- O4 Si1 Ti1 (I41md, #109): GGA-PBEsol ΔHf -2.91 eV/atom